First-principles data

PBEsol ΔSCF on r²SCAN+rVV10 geometries predicts that a surface Co atom (bonded to H and 9 Co; level with the adsorbate-free surface's top heavy atom; one of 3 alike) beside reacted SiH2I2 (split into SiH (on Co), H (on Co) and 2 × I (on Co)) on bare Co(0001) (coverage 1.19 per nm²) (remark: its lab check passed, but had no case like this; its calibration, in a metal, may not carry over; other products may be lower; about the mean of a spin-split line) has a Co 2p3/2 core-level binding energy relative to E$_F$ (calibrated against one experimental peak) of 778.17 eV.